According to HSE, nitrogen substituting for oxygen near the interface of amorphous HfO2 on amorphous In3GaZn2O8 (d = 2.6 Å from interface 1 into a-In3GaZn2O8, first shell 3 In / 1 Zn) (remark: one site in one model; a metastable level; the glass itself may hold the carrier; includes a wider rearrangement of the stack; this method missed its lab check) has a transition level above valence band of amorphous In3GaZn2O8 (+2/+1) of 1.54 eV, a transition level below conduction band of amorphous In3GaZn2O8 (+2/+1) of 0.72 eV, a transition level above valence band of amorphous HfO2 (+2/+1) of 1.85 eV, a transition level below conduction band of amorphous HfO2 (+2/+1) of 3.70 eV, a transition level above valence band of amorphous In3GaZn2O8 (+1/0) of 1.83 eV and a transition level below conduction band of amorphous In3GaZn2O8 (+1/0) of 0.43 eV.